Simulation summary

LiSrLa$_{2}$AsS$_{3}$ (Pmn2$_{1}$, #31) by r²SCAN -> calculated bandgap energy 0.72 eV
quartz-type boron orthophosphate by DD-r2SCANH -> calculated bandgap energy 11.76 eV
RuBe$_{3}$ (P6$_{3}$/mmc, #194) by r²SCAN -> calculated bandgap energy 0.00 eV
Dy$_{2}$SeS$_{2}$ (P$\bar{3}$m1, #164) by r²SCAN (remark: 4f levels left out) -> calculated bandgap energy 2.17 eV
NaFePdF$_{6}$ (R3, #146) by r2SCAN+U -> calculated bandgap energy 2.41 eV
antimony telluride iodide (P3m1, #156) by HSE06 -> calculated bandgap energy 1.33 eV [experiment: SbTeI (phase not stated): optical gap = 1.25 eV (along c, E parallel to c)]
KZnAs (P$\bar{6}$m2, #187) by PBE -> calculated bandgap energy 0.19 eV
Hf$_{2}$N$_{2}$S (P$\bar{3}$m1, #164) by PBE -> calculated bandgap energy 0.90 eV
TiVSi (Pnma, #62) by r²SCAN -> calculated bandgap energy 0.00 eV
ordered Cs$_{0.5}$Li$_{0.5}$Cl (P4/nmm, #129) by HSE06 -> calculated bandgap energy 6.64 eV
apatite-type Sr$_{5}$(PO$_{4}$)$_{3}$Br by r²SCAN -> calculated bandgap energy 5.81 eV
caesium tetrachloromercurate (Ama2, #40) by r2SCAN+rVV10 -> calculated bandgap energy 3.51 eV